DFT results

SiBiTe3 in P-31m, sheet, 1 layer; DFT-LDA; electron effective mass m*: 0.12 mₑ
AsNbO8Yb2 in I-4m2, tetragonal; r2SCAN meta-GGA; electron effective mass m*: 0.69 mₑ
boron monoselenide in P-3m1, trigonal, two-dimensional crystal, 3L; DFT-LDA; electron effective mass m*: 0.33 mₑ
ordered CdSe0.6Te0.4 in Imm2, orthorhombic; DFT (PBEsol) (remark: doubtful: the gap is so narrow that the bands may be inverted); electron effective mass m*: 0.04 mₑ
Li2TlCl3 in Immm; DFT-LDA; electron effective mass m*: 0.56 mₑ
Ga2Al2B2AsP5 in C2; DFT (PBEsol) (remark: doubtful: it relaxed to a cell whose proportions differ from the given one's by over 8%); electron effective mass m*: 0.32 mₑ
NaLi2Ca6N3Te3 in C2/m; r2SCAN meta-GGA; electron effective mass m*: 0.35 mₑ
ordered FrNa0.5Li1.5P in Pm, monoclinic; DFT (PBEsol); electron effective mass m*: 0.15 mₑ
ordered W0.5Mo0.5Te2 in Cmm2, orthorhombic, two-dimensional crystal, 3L; r2SCAN meta-GGA (remark: doubtful); electron effective mass m*: 0.41 mₑ
SSeZr in Pmn21, orthorhombic, two-dimensional crystal, 2L; rVV10; electron effective mass m*: 0.72 mₑ
HfSeH2 in R-3m; rev-vdW-DF2; electron effective mass m*: 0.46 mₑ
ordered Zn0.5Cd0.5SnO3 in R3, rhombohedral; DFT (PBEsol); electron effective mass m*: 0.17 mₑ
TiS3 in Cmcm, sheet, 1 layer; rVV10; electron effective mass m*: 0.65 mₑ
Br4I2K2Ti in C2/m, monoclinic; HSE12 (remark: doubtful); electron effective mass m*: 2.14 mₑ
Al2Te5 in I4/m, tetragonal; DFT-LDA; electron effective mass m*: 0.51 mₑ
HgP2 in P43212; DFT (PBEsol); electron effective mass m*: 0.19 mₑ
Ca4BiTe2I in I4/mmm; DFT (PBEsol) (remark: doubtful); electron effective mass m*: 0.32 mₑ
ordered Hg0.5Zn0.5S0.25Te0.75 in Cm, monoclinic; r2SCAN+D4 (remark: doubtful: the gap is so narrow that the bands may be inverted); electron effective mass m*: 0.04 mₑ
OSbSe in C2, monoclinic, two-dimensional crystal, 3L; DFT (PBEsol); electron effective mass m*: 0.48 mₑ
magnesium diiodide in R-3m, rhombohedral; HSE06+D3; electron effective mass m*: 0.56 mₑ
copper zinc silicon selenide in P1, triclinic; DFT (PBEsol) (remark: doubtful: the gap is so narrow that the bands may be inverted); electron effective mass m*: 0.07 mₑ
Ba2Li2S5Zr in C2/m, monoclinic; r2SCAN+rVV10; electron effective mass m*: 0.56 mₑ
AsP5 in Cm, monoclinic, two-dimensional crystal, 2L; r2SCAN+rVV10; electron effective mass m*: 0.20 mₑ
La2H4BrCl in P2/m; rev-vdW-DF2 (remark: doubtful: two programs disagree under rev-vdW-DF2); electron effective mass m*: 2.81 mₑ